Task: estimate the r2SCAN meta-GGA result for Ti4C3N [Pm-3m, cubic] (temp. 300 K).
Answer: cubic force at classical thermal amplitudes (% of harmonic) 9, percent of heat-carrying phonon scattering due to four-phonon processes 2 and percentage of κ_lat carried by phonon coherences 1

Q: What does r2SCAN meta-GGA give for AgMg2InS4 [I-42m, tetragonal] (temp. 300 K)?
A: The cubic force at classical thermal amplitudes (% of harmonic) is 22, the percent of heat-carrying phonon scattering due to four-phonon processes is 24 and the percentage of κ_lat carried by phonon coherences is 5.

Task: estimate the r2SCAN meta-GGA result for Zn5In2S8 [I-4m2, tetragonal] (temp. 600 K).
Answer: cubic force at classical thermal amplitudes (% of harmonic) 28, percent of heat-carrying phonon scattering due to four-phonon processes 18 and percentage of κ_lat carried by phonon coherences 5

Task: estimate the r2SCAN meta-GGA result for Sr2Sb2O7 [Imma, orthorhombic] (temp. 600 K).
Answer: cubic force at classical thermal amplitudes (% of harmonic) 20, percent of heat-carrying phonon scattering due to four-phonon processes 22 and percentage of κ_lat carried by phonon coherences 32

Q: What does r2SCAN meta-GGA give for Na2Mo2O7 [Cmce, orthorhombic] (temp. 300 K)?
A: The cubic force at classical thermal amplitudes (% of harmonic) is 15, the percent of heat-carrying phonon scattering due to four-phonon processes is 14 and the percentage of κ_lat carried by phonon coherences is 26.

Q: What does r2SCAN meta-GGA give for PdSO4 [P42/m, tetragonal] (temp. 300 K)?
A: The cubic force at classical thermal amplitudes (% of harmonic) is 14, the percent of heat-carrying phonon scattering due to four-phonon processes is 14 and the percentage of κ_lat carried by phonon coherences is 1.

Task: estimate the r²SCAN+U result for BaBi3Fe3TiO12 [R3] (at 300 K).
Answer: cubic force at classical thermal amplitudes (% of harmonic) 15, percent of heat-carrying phonon scattering due to four-phonon processes 26 and percentage of κ_lat carried by phonon coherences 33

Task: estimate the r2SCAN meta-GGA result for Ag3Ga2AlSe6 [I-4, tetragonal] (temp. 300 K).
Answer: cubic force at classical thermal amplitudes (% of harmonic) 21 and percent of heat-carrying phonon scattering due to four-phonon processes 29

Q: What does r2SCAN meta-GGA give for fergusonite TmNbO4 (temp. 300 K)?
A: The cubic force at classical thermal amplitudes (% of harmonic) is 14, the percent of heat-carrying phonon scattering due to four-phonon processes is 7 and the percentage of κ_lat carried by phonon coherences is 8.

Q: What does r²SCAN+rVV10 give for BaCaMgSb2 [Cmc21] (at 300 K)?
A: The cubic force at classical thermal amplitudes (% of harmonic) is 18, the percent of heat-carrying phonon scattering due to four-phonon processes is 9 and the percentage of κ_lat carried by phonon coherences is 4.

Q: What does r²SCAN+rVV10 give for Cu6TaNbTe8 [P-4m2, tetragonal] (temp. 600 K)?
A: The cubic force at classical thermal amplitudes (% of harmonic) is 27, the percent of heat-carrying phonon scattering due to four-phonon processes is 15 and the percentage of κ_lat carried by phonon coherences is 4.

Q: What does r²SCAN+rVV10 give for HgZnTe2 [Pmn21] (at 300 K)?
A: The cubic force at classical thermal amplitudes (% of harmonic) is 25, the percent of heat-carrying phonon scattering due to four-phonon processes is 34 and the percentage of κ_lat carried by phonon coherences is 8.

Task: estimate the r2SCAN meta-GGA result for CaSF [Cmce, orthorhombic] (temp. 600 K).
Answer: cubic force at classical thermal amplitudes (% of harmonic) 28, percent of heat-carrying phonon scattering due to four-phonon processes 17 and percentage of κ_lat carried by phonon coherences 27

Q: What does r²SCAN+rVV10 give for Ba2H2Se [P-3m1] (at 300 K)?
A: The cubic force at classical thermal amplitudes (% of harmonic) is 22, the percent of heat-carrying phonon scattering due to four-phonon processes is 9 and the percentage of κ_lat carried by phonon coherences is 1.

Q: What does r²SCAN+rVV10 give for In2SnS [I-42d, tetragonal] (temp. 600 K)?
A: The cubic force at classical thermal amplitudes (% of harmonic) is 30, the percent of heat-carrying phonon scattering due to four-phonon processes is 33 and the percentage of κ_lat carried by phonon coherences is 6.

Q: What does r²SCAN+rVV10 give for orthorhombic PdS2 (temp. 300 K)?
A: The cubic force at classical thermal amplitudes (% of harmonic) is 15, the percent of heat-carrying phonon scattering due to four-phonon processes is 9 and the percentage of κ_lat carried by phonon coherences is 0.00.

Q: What does r²SCAN+U give for V2Si4O11 [P-1, triclinic] (temp. 600 K)?
A: The cubic force at classical thermal amplitudes (% of harmonic) is 19, the percent of heat-carrying phonon scattering due to four-phonon processes is 19 and the percentage of κ_lat carried by phonon coherences is 42.

Q: What does r2SCAN meta-GGA give for Rb2NaAl3F12 [P21/m, monoclinic] (temp. 300 K)?
A: The cubic force at classical thermal amplitudes (% of harmonic) is 17, the percent of heat-carrying phonon scattering due to four-phonon processes is 17 and the percentage of κ_lat carried by phonon coherences is 42.

Task: estimate the r2SCAN meta-GGA result for Ag2NiGeS4 [P1] (at 300 K).
Answer: cubic force at classical thermal amplitudes (% of harmonic) 23, percent of heat-carrying phonon scattering due to four-phonon processes 24 and percentage of κ_lat carried by phonon coherences 22

Task: estimate the r²SCAN+rVV10 result for NbSe2Br2 [C2/m, monoclinic] (temp. 600 K).
Answer: cubic force at classical thermal amplitudes (% of harmonic) 22, percent of heat-carrying phonon scattering due to four-phonon processes 12 and percentage of κ_lat carried by phonon coherences 6

Task: estimate the r2SCAN meta-GGA result for CuNbO3F [P-1, triclinic] (temp. 600 K).
Answer: cubic force at classical thermal amplitudes (% of harmonic) 21, percent of heat-carrying phonon scattering due to four-phonon processes 16 and percentage of κ_lat carried by phonon coherences 17

Q: What does r²SCAN+rVV10 give for RbGdS2 [R-3m, rhombohedral] (temp. 300 K)?
A: The cubic force at classical thermal amplitudes (% of harmonic) is 20, the percent of heat-carrying phonon scattering due to four-phonon processes is 10 and the percentage of κ_lat carried by phonon coherences is 2.

Task: estimate the r2SCAN meta-GGA result for La2Pd2O7 [Fd-3m, cubic] (temp. 600 K).
Answer: cubic force at classical thermal amplitudes (% of harmonic) 19, percent of heat-carrying phonon scattering due to four-phonon processes 17 and percentage of κ_lat carried by phonon coherences 14

Task: estimate the r2SCAN meta-GGA result for NaSr3SbO6 [R-3c, rhombohedral] (temp. 300 K).
Answer: cubic force at classical thermal amplitudes (% of harmonic) 16, percent of heat-carrying phonon scattering due to four-phonon processes 6 and percentage of κ_lat carried by phonon coherences 7